DFT-r2SCAN predicts that Al2S3 (space group P-3m1) has a λ (r2SCAN, electron doping of 0.1 e/atom) of 0.28, an Allen-Dynes logarithmic average frequency ω_ln for n-type doping of 0.1 carriers per atom, calculated with r2SCAN of 22.0 meV, a superconducting T_c from an anisotropic r2SCAN calculation with 0.1 extra electrons/atom of 0.0 K and a r2SCAN superconducting transition temperature at a doping of 0.1 electrons per atom of 0.0 K. DFT-r2SCAN predicts that monoclinic Sc₂GeTe₄ (space group No. 12) has a λ (r2SCAN, electron doping of 0.1 e/atom) of 0.45, an Allen-Dynes logarithmic average frequency ω_ln for n-type doping of 0.1 carriers per atom, calculated with r2SCAN of 8.7 meV, a superconducting T_c from an anisotropic r2SCAN calculation with 0.1 extra electrons/atom of 0.7 K and a r2SCAN superconducting transition temperature at a doping of 0.1 electrons per atom of 0.6 K. DFT-r2SCAN predicts that hexagonal PbS₂ (space group No. 186) has a λ (r2SCAN, electron doping of 0.1 e/atom) of 1.08, an Allen-Dynes logarithmic average frequency ω_ln for n-type doping of 0.1 carriers per atom, calculated with r2SCAN of 13.8 meV, a superconducting T_c from an anisotropic r2SCAN calculation with 0.1 extra electrons/atom of 13.3 K and a r2SCAN superconducting transition temperature at a doping of 0.1 electrons per atom of 13.1 K. DFT-r2SCAN gives Nd3AlO6 (space group Cmc21) a λ (r2SCAN, electron doping of 0.1 e/atom) of 0.36, an Allen-Dynes logarithmic average frequency ω_ln for n-type doping of 0.1 carriers per atom, calculated with r2SCAN of 17.8 meV, a superconducting T_c from an anisotropic r2SCAN calculation with 0.1 extra electrons/atom of 0.3 K and a r2SCAN superconducting transition temperature at a doping of 0.1 electrons per atom of 0.3 K.